DFT results

Rb3NaMg4F12 in Im-3m, cubic by vdW-DF-cx (remark: doubtful: it includes the strain energy of another functional's geometry) -> formation energy -3.5 eV atom⁻¹
TaRu3 in Pm-3m, cubic by DFT (PBE) (remark: doubtful: it includes the strain energy of another functional's geometry) -> formation energy -0.2 eV atom⁻¹
BiSbSeS2, sheet by MACE-MPA-0 (machine-learned potential) -> formation energy -0.3 eV atom⁻¹
LaAl2Ge2 in P-3m1, trigonal by MACE-MPA-0 (machine-learned potential) -> formation energy -0.5 eV atom⁻¹
Rb2Sn4Cl5Br5 in Cm, monoclinic by PET-OMat-S (machine-learned potential) -> formation energy -1.3 eV atom⁻¹
Ga5Al3N3Sb3As2 in P3m1, trigonal by DFT (PBE) (remark: doubtful: it includes the strain energy of another functional's geometry) -> formation energy 0.0 eV atom⁻¹
TaNbAs2Sb2 in Cm, monoclinic by PET-OMat-S (machine-learned potential) -> formation energy -0.3 eV atom⁻¹
CaPbZrHfO6 in R3m, rhombohedral by DFT (PBE) -> formation energy -2.9 eV atom⁻¹